DFT results

Q: What does rev-vdW-DF2 give for Fe$_{2}$(CO)$_{6}$(S$_{2}$)(cr) (molecular crystal in the P$\bar{1}$ structure, primitive cell of 2 formula units)?
A: The mean Fe-C bond length is 1.768 Å, the mean Fe-S bond length is 2.237 Å, the mean bridged Fe-Fe distance is 2.549 Å, the shortest intermolecular S-O contact is 2.91 Å, the shortest intermolecular S-S contact is 3.62 Å and the shortest intermolecular O-C contact is 3.13 Å.